DFT results

DFT (r2SCAN) predicts that a (010) slab of B2CsO12Rb2Ta3 [Amm2] has a surface energy of 1.11 J/m2.